Compound & System & Functional & Remark & Conduction band minimum below the vacuum level [eV] \\
\hline
BiSbSe$_{3}$ & ultrathin sheet & PBEsol & - & 5.0 \\
SnSSe & ultrathin sheet & PBEsol+SOC & doubtful & 5.4 \\
TaReS$_{4}$ & ultrathin sheet & PW91 & - & 4.5 \\
Re1 S4 V1 & two-dimensional crystal, both in-plane lattice constants changed by -2% & HSE06 & - & 4.1 \\
ordered W$_{0.5}$Mo$_{0.5}$Se$_{2}$ & ultrathin sheet & HSE06@PBE & - & 3.3 \\
YInSe2Cl2 & sheet, on the lattice of YInTe2Cl2 & PBE & doubtful & 4.3 \\
Al$_{3}$P$_{2}$N & ultrathin sheet & PBE & - & 2.8 \\
SnGeS2Se2 & sheet & r²SCAN & - & 5.6 \\
W$_{3}$S$_{4}$Se$_{2}$ & ultrathin sheet & MS2 & doubtful & 3.4 \\
Ti$_{3}$S$_{5}$Se & ultrathin sheet, at the lattice parameters of Hf$_{3}$S$_{5}$Se & PBEsol & doubtful & 5.6 \\
BiCl$_{3}$ & ultrathin sheet, at the lattice parameters of YCl$_{3}$ & PBEsol & - & 4.2 \\
GaTe & ultrathin sheet & PBE & - & 3.9 \\
Zr$_{3}$S$_{5}$Te & ultrathin sheet & PBE & - & 5.1 \\
ordered GeTe$_{0.5}$Se$_{0.5}$ & ultrathin sheet, uniaxial ε = -1% along the shortest lattice translation & LDA & - & 3.8 \\
CdGeCl$_{6}$ & ultrathin sheet & LDA & - & 5.5 \\
SnGeBi$_{4}$Te$_{8}$ & ultrathin sheet & PBE & doubtful & 5.0 \\